Rh2AgGa2 (P4/mbm) by r²SCAN → cell volume per atom 14.8 Å3/atom
Hf5Mn4Ga (P4/mmm) by PBEsol → cell volume per atom 15.8 Å3/atom
VSiTe (P4/nmm) by rVV10 → calculated energy band gap 0.00 eV
CaYPt4Sn2 (P-6m2) by rev-vdW-DF2 (remark: doubtful: it includes the strain energy of another functional's geometry) → enthalpy of formation -0.78 eV per atom
Mg2B (C2/m), (010) surface plane, 9.4 Å film by rMS-RPBEl → work function φ 3.58 eV
Ca2HfO4 (Pbam), Bi substituting for Hf, 1 in 4 by DD-PBE0 (remark: doubtful: the run may have ended in a false, metastable or unconverged electronic or spin state) → calculated maximum gap around the Fermi energy 3.073 eV, calculated energy gap between occupied and unoccupied states 0.000 eV, total spin moment per cell 0.000 μ_B, maximum local spin moment 0.000 μ_B
Sr4Ir2NiPtGa8 (Cm) by PET-OMat-S (machine-learned potential) → polycrystalline shear wave velocity 1.769 km/s, θD^el 212.0 K
Mn6Co5Ni (Immm), (001) surface plane, 18.0 Å film by r²SCAN → D(E) averaged from about 0.2 eV below to about 0.2 eV above EF 0.686 states/eV per atom, spin polarisation in the vicinity of the Fermi level 61.24 %, maximum local spin moment 3.730 μ_B
CoPt2Ni2 (I4mm) by r2SCAN+rVV10 → D(E) averaged from about 0.4 eV below to about 0.4 eV above EF 1.029 states/eV per atom, spin polarisation in the vicinity of the Fermi level -65.74 %, maximum local spin moment 2.151 μ_B
Zr3Fe2Au, (101) slab, about 9 Å thick (on the ordered crystal's own axes), with Ru for the outermost Fe by PBEsol → work function φ 3.85 eV
CaCo4P2 (P42/mnm), Ca-site Y, 1 in 4 by r2SCAN+SOC → D(E) averaged from about 0.4 eV below to about 0.4 eV above EF 0.868 states/eV per atom
RbLiHgF6 (P312), (11-20) surface, 10.8 Å film by HSE12s+SOC → conduction band minimum below the vacuum level 8.15 eV
Mg6MnGa2, (10-10) film, about 14 Å thick (on the ordered crystal's own axes), with Al for the outermost Ga by PBEsol+DMFT → maximum long-time d-shell magnetic moment in the paramagnetic phase 3.178 μ_B, largest instantaneous d-shell magnetic moment 3.329 μ_B
NbWS3Se, sheet by GFN1-xTB (tight binding) → D(E) averaged from about 0.4 eV below to about 0.4 eV above EF 0.594 states/eV per atom
MnAu5Cu (P4/mmm), neutral Mn vacancy, 28-atom cell by PBEsol → D(E) averaged from about 0.4 eV below to about 0.4 eV above EF 0.274 states/eV per atom, spin polarisation in the vicinity of the Fermi level 1.83 %, total spin moment per cell 14.05 μ_B, maximum local spin moment 4.249 μ_B
ZrNbGa (P4/nmm) by r²SCAN → cell parameter a 3.860 angstrom, cell parameter along the c axis 7.620 angstrom
Cs2PbSbH (P21/m) by PET-MAD-S 1.6 (machine-learned potential) → Hill-averaged shear modulus GH 7.65 GPa, Young's modulus (Voigt–Reuss–Hill average) 19.48 GPa, ν_VRH 0.273, longitudinal sound speed in the polycrystalline material 2.228 km/s, polycrystalline shear wave velocity 1.244 km/s, θD^el 120.5 K
Pd2AuSn4 (R-3m), neutral antisite Sn on the Au sublattice, 28-atom cell, from the pure elements by OFR2 (remark: doubtful: it includes the strain energy of another functional's geometry) → ΔEf 0.50 eV
Fe2P2O7 (C2/m), (010) surface, 11.9 Å film by HSE06 (remark: doubtful: the cells may differ in a second way, such as a distortion that only some of them made, so their differences needn't come from the stated change) → calculated energy band gap 3.52 eV
V3Cr2Al2 (R-3m) by MACE-MPA-0 (machine-learned potential) → bulk modulus B0 148 GPa
Mg2C3 (magnesium sesquicarbide) (C2/m), (010) surface plane, 14.0 Å film by HSE06 → mean NN distance 1.684 angstrom, slab thickness d between the centres of the outermost atoms 11.83 angstrom, minimum interatomic distance 1.318 angstrom
Sc12GaAl3 (P4/mmm) by HISS → D(E) averaged from about 0.4 eV below to about 0.4 eV above EF 1.048 states/eV per atom
Nb8CuNi3Al12 (R-3m) by HSE06 → D(E) averaged from about 0.4 eV below to about 0.4 eV above EF 0.353 states/eV per atom
IrNi5Zn6 (Cmmm), (010) surface plane, 18.3 Å film by HSE06 → work function φ 4.57 eV
Pb4SnSe2Te3 (Cm) by HSE06 → cell parameter a 15.04 angstrom, cell parameter along the b axis 4.489 angstrom, cell parameter along the c axis 11.01 angstrom, density ρ 7.667 g cm⁻³, mean NN distance 3.044 angstrom, cell angle beta (conventional cell) 119.8 degrees
TiMnIrZn (F-43m), (110) surface plane, 6.3 Å film by PBEsol+DMFT → maximum long-time d-shell magnetic moment in the paramagnetic phase 3.604 μ_B, largest instantaneous d-shell magnetic moment 3.719 μ_B
Sc2Cu2Al2InSn (Cmmm) by r²SCAN → density ρ 5.891 g cm⁻³, mean NN distance 2.895 angstrom, Sn–neighbour distance averaged over the 12 closest atoms 2.949 angstrom, In–neighbour distance averaged over the 12 closest atoms 2.910 angstrom
Sr3Bi2 (P-3m1), (11-20) surface, 11.2 Å film by HSE06 → ionisation energy 3.48 eV
Hf2Pt2AlSb (Fdd2), neutral antisite Sb on the Al sublattice, 24-atom cell by HSE06 → calculated maximum gap around the Fermi energy 1.145 eV, calculated energy gap between occupied and unoccupied states 0.000 eV
MgHf2Ir3 (P4/mmm), (101) surface plane, 9.0 Å film by HSE06 (remark: doubtful: it includes the strain energy of another functional's geometry) → surface energy 2.39 J m⁻²
Rb2TeSeS4 (P1) by LDA (remark: doubtful) → harmonic average of the effective mass of holes over crystal directions 1.149 m_0
Cs2PbZn2S4 (C2/m), (010) surface plane, 8.1 Å film by HSE06 → ionisation energy 4.60 eV